Computed values

Task: estimate the r2SCAN result for tetragonal BeCdGe2As4 (I-4).
Answer: max. EO coefficient r_ij 3.52 pm/V, (n³r)_max 166 pm/V and largest electro-optic n³r normalised to the permittivity along the field 11.2 pm/V

Q: What does r2SCAN+rVV10 and r2SCAN give for orthorhombic Sr(OH)2·H2O (Pmc21)?
A: The C11 is 124 GPa, the C12 is 39.0 GPa, the C13 is 40.7 GPa, the C22 is 74.3 GPa, the C23 is 37.2 GPa and the C33 is 67.0 GPa.

Task: estimate the r2SCAN+rVV10 and r2SCAN result for Al3AsTe3 (Cm).
Answer: largest longitudinal component of the piezoelectric stress tensor in any direction 0.22 C m⁻², maximum longitudinal piezoelectric strain coefficient 2.7 pC/N, max. shear d coefficient 4.7 pC/N, hydrostatic d coefficient magnitude 2.5 pC/N, maximum longitudinal piezoelectric voltage coefficient 31.3 mV m/N and maximum thickness-mode electromechanical coupling coefficient k_t² 0.6 %

Q: What does r2SCAN give for hexagonal CaPd3In2 (P63/mmc) (absolute temperature 300 K) (remark: metallic, and in good metals electrons carry most of the heat; the lattice part leaves out scattering by electrons, so may be too high)?
A: The lattice heat conductivity is 1.5 W m⁻¹ K⁻¹, the lattice thermal conductivity without isotope scattering is 1.5 W m⁻¹ K⁻¹, the lattice thermal conductivity including grain-boundary scattering (100 nm grains) is 1.2 W m⁻¹ K⁻¹, the phonon thermal diffusivity is 0.72 mm²/s, the volumetric heat capacity at constant volume is 2.07 MJ/(m³ K) and the heat-capacity-weighted phonon–phonon linewidth in per cent of frequency is 2.6.

Task: estimate the r2SCAN+U and HSE06 result for triclinic Mg2InMoO6 (P1) (remark: signs depend on the cell's orientation).
Answer: piezoelectric stress coefficient e21 -0.59 C m⁻², piezoelectric stress coefficient e22 0.25 C m⁻², piezoelectric stress coefficient e23 -0.10 C m⁻², piezoelectric stress coefficient e24 0.46 C m⁻², piezoelectric stress coefficient e25 -0.20 C m⁻² and piezoelectric stress coefficient e26 0.41 C m⁻²

Task: estimate the r2SCAN result for monoclinic Rb2NaAl3F12 (P21/m) (remark: without LO-TO splitting).
Answer: highest optical phonon frequency at Γ 731 cm^-1

Task: estimate the r2SCAN with spin–orbit coupling result for Ba2ZnTeO6 (Fm-3m).
Answer: intrinsic Seebeck coefficient at 900 K with DOS scattering -808 μV/K

Q: What does r2SCAN+rVV10 give for chalcopyrite ZnGeSb2 (I-42d) (at 300 K)?
A: The lattice heat conductivity is 17 W m⁻¹ K⁻¹, the lattice thermal conductivity without isotope scattering is 17 W m⁻¹ K⁻¹, the lattice thermal conductivity including grain-boundary scattering (100 nm grains) is 6.3 W m⁻¹ K⁻¹, the phonon thermal diffusivity is 12 mm²/s, the volumetric heat capacity at constant volume is 1.41 MJ/(m³ K) and the heat-capacity-weighted phonon–phonon linewidth in per cent of frequency is 0.63.

Q: What does r2SCAN give for orthorhombic Gd2SnS5 (Pbam)?
A: The 1D u_rms(Gd) at 0 K is 0.035 angstrom, the 1D u_rms(Sn) at 0 K is 0.036 angstrom and the 1D u_rms(S) at 0 K is 0.050 angstrom.

Q: What does HSE06 with spin–orbit coupling give for hexagonal BiTeCl (P63mc)?
A: The intrinsic carrier density at 600 K is 1.2e+16 cm^-3 and the intrinsic carrier density at 900 K is 2.8e+17 cm^-3.

Task: estimate the r2SCAN result for monoclinic Na2SnO3 (C2/c).
Answer: r.m.s. amplitude of vibration of oxygen parallel to the a axis at 298 K 0.074 angstrom, root mean square displacement (RMSD) of O along the crystallographic b axis at 298 K 0.074 angstrom and rms displacement of O along c at 298 K 0.077 angstrom

Q: What does r2SCAN give for orthorhombic LiB13C2 (Imma) (remark: without LO-TO splitting)?
A: The highest optical phonon frequency at Γ is 1675 cm^-1.